DFT results

compound & symmetry & system & method & result \\
\hline
AuTl2 & I4/mcm & - & DFT (PBE) & density of states within about 0.2 eV of the Fermi level 0.397 states/eV per atom \\
Ni2Ge & P63/mmc & Cd substituting for Ge, 16.7% Cd & revPBE & density of states within about 0.4 eV of the Fermi level 0.622 states/eV per atom \\